zinc-blende AlP (space group F-43m), B on P's site, neutral, 2 unpaired electrons
functional: PBEsol (partly with r2SCAN force constants) + T-matrix and Boltzmann transport
remark: the same calculation in r2SCAN missed its lab check; leaves out scattering by the defect's spin or reorientation; rough, as its electronic state depends on the k-points
threshold defect concentration (lowering the lattice thermal conductivity at 300 K by 10%): 3.3e+18 cm⁻³
threshold defect concentration (lowering the lattice thermal conductivity at 300 K by 50%): 6.2e+19 cm⁻³

180° domain wall on (010) in polar orthorhombic (Pca21) ZrO<sub>2</sub>, tetragonal pattern retained, half-cell shift of the polar layers, ε<sub>a</sub> = +3% and ε<sub>b</sub> = 0% normal to the polar axis
functional: HSE06 on r2SCAN+rVV10 geometries
remark: not checked against measurements; no true barrier, as the top lies below an end in this method
barrier for the whole wall to move one step (with oxygen staying in its cation tetrahedron): -16.7 mJ/m²

amorphous InGaZnO<sub>4</sub> slab bearing 6.9 OH per square nanometer of surface, band of the bend of OH bonded to Ga (the lower in wavenumber of 2 such; one mode per cell) at the reacting site before the step O-H* + TiCl4 → O-TiCl3* + HCl, computational cell 1.2 nm² in area
functional: r2SCAN+rVV10
remark: not checked against measurements; one small patch, and a learned potential made the glass
infrared intensity (per cell, field normal to the surface): 25 km/mol

diamond cubic elemental silicon (space group Fd-3m), Mn–Au defect pair (Mn<sub>i</sub>–Au<sub>Si</sub>), charge +1, spin 3/2, about C3v symmetry, nucleus: Si with 4 Si at 2.34 to 2.42 Å and 1 Mn at 2.51 Å, 2.51 Å from the atom with the most spin, mean of 3 alike
functional: PBEsol on HSE06 geometries
remark: may be spin-contaminated; sensitive to the k-mesh; the isotropic part lacks core polarization
isotropic ²⁹Si hyperfine coupling a: 2.23 MHz
axial ²⁹Si hyperfine coupling b (A∥ = a + 2b): 2.11 MHz

a Si dangling bond (backed by two O and one Si) near the interface of SiO2 on Si0.75Ge0.25(110) strained to Si, 1.4 Å into the amorphous SiO2 from interface 1, total charge 0, reaction: Si• + NH3 → Si-NH2 + H
functional: LC-ωPBE + transition-state theory with a kT/h prefactor
remark: one path at one site in one model; the bonds that change differ from those named; the released atom ends up bonded, not free; only one step of a longer route, starting from an intermediate; not checked against measurements
log10 of the zero-point-corrected reverse rate per second (at 125 °C): 6.3
log10 of the zero-point-corrected reverse rate per second (at 400 °C): 9.2

hexagonal gallium(III) nitride, vacancy–Mn defect pair (V<sub>N</sub>–Mn<sub>Ga</sub>), charge 0, spin 5/2, about Cs symmetry, nucleus: Ga with 4 N at 1.91 to 1.95 Å, 3.16 Å from the atom with the most spin
functional: HSE06
quadrupole coupling eQVzz/h of ⁶⁹Ga: -9.37 MHz
field-gradient asymmetry η: 0.61
net spin on the atom (in its Voronoi cell): 0.009 electrons
net s spin on the atom (in its PAW sphere): 0.003 electrons
net p spin on the atom (in its PAW sphere): 0.002 electrons
net d spin on the atom (in its PAW sphere): 0.003 electrons

exchange reaction Al(CH<sub>3</sub>)<sub>2</sub>Cl(g) + SiH(CH<sub>3</sub>)<sub>3</sub>(g) → AlH(CH<sub>3</sub>)<sub>2</sub>(g) + SiCl(CH<sub>3</sub>)<sub>3</sub>(g)
functional: transition-state theory with Eckart tunneling on PW6B95-D3(BJ)//ωB97X-D3(BJ)
remark: not checked against measurements
log10 of the rate constant in cm³ molecule⁻¹ s⁻¹ (100 °C, high-pressure limit): -24.2
log10 of the rate constant in cm³ molecule⁻¹ s⁻¹ (200 °C, high-pressure limit): -22.4
log10 of the rate constant in cm³ molecule⁻¹ s⁻¹ (300 °C, high-pressure limit): -21.1
log10 of the rate constant in cm³ molecule⁻¹ s⁻¹ (400 °C, high-pressure limit): -20.2

polar orthorhombic Hf<sub>0.5</sub>Zr<sub>0.5</sub>O<sub>2</sub> (space group Pca2_1) with 12.5% of the cations replaced by Al and 6.25% by Mo, fully relaxed, single Hf<sub>13</sub>Zr<sub>13</sub>Al<sub>4</sub>Mo<sub>2</sub>O<sub>64</sub> SQS
functional: r2SCAN+rVV10
remark: not checked against measurements; uncertain, as one strain is very soft
Hill bulk modulus: 159 GPa
Hill shear modulus: 79 GPa